With PET-OMat-S (machine-learned potential), we obtain for ordered CaIn<sub>0.5</sub>Ga<sub>0.5</sub>N in P4mm an incompressibility of 73 GPa.
With PBEsol, we obtain for Ti<sub>3</sub>NbCN<sub>3</sub> in Pmm2 (in the Ti<sub>3</sub>VCN<sub>3</sub> lattice) a density of states N(E) averaged over approximately E<sub>F</sub> ± 0.2 eV of 0.351 states/eV per atom.
Calculations on ordered Mg<sub>0.5</sub>Cd<sub>0.5</sub>Te in P4/mmm with LDA (VWN) yield a density of states N(E) averaged over approximately E<sub>F</sub> ± 0.2 eV of 0.369 states/eV per atom and an avg. Fermi velocity v<sub>F</sub> of 4.046 10⁵ m/s.
With WC, we obtain for Ta<sub>3</sub>N in P-6m2 a calculated electronic band gap of 0.00 eV.
With PET-OMAD-S (machine-learned potential), we obtain for ordered Mg<sub>0.25</sub>Cd<sub>0.5</sub>Zn<sub>0.25</sub>Te in P-42m a lowest optical phonon frequency at Γ (imaginary shown as negative) of 35.47 1/cm, a mean κ<sub>lat</sub> (T = 300 K) of 4.907 W m⁻¹ K⁻¹, a 300 K lattice thermal conductivity (LTC) transverse to the c axis of 4.980 W m⁻¹ K⁻¹, a lattice thermal conductivity parallel to c (300 K) of 4.760 W m⁻¹ K⁻¹ and a mean κ<sub>lat</sub> of the monoisotopic crystal at T = 300 K of 4.997 W m⁻¹ K⁻¹.
With PBEsol, we obtain for HfTiGe2O8 in I-4 a lowest optical phonon frequency at Γ (imaginary shown as negative) of 141.2 1/cm, an average ε<sub>∞</sub> of 5.684, a mean long-wavelength refractive index of 2.384 and an optical anisotropy Δn (n<sub>e</sub> − n<sub>o</sub>) of -0.099.
With PET-OMat-S (machine-learned potential), we obtain for MgHgZn2Te4 in I-4 a cell volume per atom of 32.5 Å^3/atom.
Calculations on InGaAlSb<sub>3</sub> in Cc with LDA yield a cell volume per atom of 29.8 Å^3/atom.
With r2SCAN, we obtain for Ba<sub>4</sub>AsTe<sub>2</sub>I in I4/mmm (remark: without LO-TO splitting) a maximum zone-center phonon frequency (no LO-TO splitting) of 150 1/cm.
Calculations on LiSr<sub>2</sub>NSe in P4/mmm with HSE06 yield an onset of the high-absorption region (α ≥ 10/μm) of 2.955 eV, a R(589 nm) of 18.02 %, a 589 nm refractive index of 2.467, a 589 nm extinction coefficient of 0.129, a 193 nm refractive index of 1.952 and a 193 nm extinction coefficient of 1.206.
With HSE06, we obtain for Ti<sub>2</sub>TaNi in P4/mmm a calculated electronic band gap of 0.00 eV.
With HSE12s, we obtain for fcc Ag a density of states N(E) averaged over approximately E<sub>F</sub> ± 0.2 eV of 0.234 states/eV per atom and an avg. Fermi velocity v<sub>F</sub> of 16.18 10⁵ m/s.